Task: estimate the HSE result for SnSiS3 (space group No. 161).
Answer: reciprocal of the direction-averaged inverse hole effective mass 0.378 m_e

Q: What does AK13 give for Se2PtS6 (space group C2/m) (remark: doubtful)?
A: The reciprocal of the direction-averaged inverse hole effective mass is 1.012 m_e.

Q: What does AM05 give for In2F3 (space group No. 12)?
A: The reciprocal of the direction-averaged inverse hole effective mass is 0.843 m_e, the modulus of rigidity (Hill average) is 14.63 GPa, the modulus of elasticity (Hill average) is 38.65 GPa, the VRH Poisson's ratio is 0.321 and the longitudinal sound speed in the polycrystalline material is 3.322 km s⁻¹.

Task: estimate the r²SCAN+D3(BJ) result for HfP2O6F2 (space group No. 164) (remark: doubtful).
Answer: reciprocal of the direction-averaged inverse hole effective mass 2.229 m_e

Task: estimate the HISS result for Ca3S5O (space group No. 44).
Answer: reciprocal of the direction-averaged inverse hole effective mass 2.603 m_e and highest Γ-point phonon frequency of the simulation cell 753.3 cm⁻¹

Q: What does DFT-LDA give for a sheet of ScTeI (space group Pmmn) (2 layers)?
A: The reciprocal of the direction-averaged inverse hole effective mass is 0.215 m_e.

Q: What does r²SCAN give for ordered Rb0.5K0.5SrBi (space group No. 99)?
A: The reciprocal of the direction-averaged inverse hole effective mass is 0.894 m_e.

Task: estimate the vdW-DF3-opt1 result for Ca2MgSe3 (space group No. 71).
Answer: reciprocal of the direction-averaged inverse hole effective mass 0.416 m_e